{"compound": "WVCu6Se8", "space_group": "F-43m, No. 216", "method": "DFT-r2SCAN", "average QTAIM atomic volume of Cu [Å³]": 14.6, "average QTAIM atomic volume of V [Å³]": 10.4, "average QTAIM atomic volume of W [Å³]": 15.5, "average QTAIM atomic volume of Se [Å³]": 30.1}
{"compound": "Pt3Tm5", "space_group": "P6_3/mcm, No. 193", "method": "DFT-r2SCAN", "average QTAIM atomic volume of Tm [Å³]": 17.4, "average QTAIM atomic volume of Pt [Å³]": 30.7}
{"compound": "SnTl2NaCl5", "space_group": "Cmc2_1, No. 36", "method": "r²SCAN+rVV10", "average QTAIM atomic volume of Na [Å³]": 9.6, "average QTAIM atomic volume of Tl [Å³]": 31.5, "average QTAIM atomic volume of Sn [Å³]": 25.1, "average QTAIM atomic volume of Cl [Å³]": 32.1}
{"compound": "PdAgSrF6", "space_group": "P-31c, No. 163", "method": "DFT-r2SCAN", "average QTAIM atomic volume of Ag [Å³]": 18.6, "average QTAIM atomic volume of Sr [Å³]": 17.8, "average QTAIM atomic volume of Pd [Å³]": 13.1, "average QTAIM atomic volume of F [Å³]": 14.2}